a Si dangling bond (backed by three N) with added Br near the interface of SiO2 on Si3N4 (2.0 Å into the amorphous Si3N4 from interface 1) was studied in hybrid DFT (HSE06) (remark: one site in one model; the site was built around H, so may be tight; a lower structure may be missing; not checked against measurements), where its passivation energy with respect to molecular Br2 for E_F at midgap of amorphous Si3N4 (exothermic < 0) equals -2.45 eV and its energy change on passivation from HBr, evolving 1/2 H2, with the Fermi level at midgap of amorphous Si3N4 (exothermic < 0) equals -1.90 eV.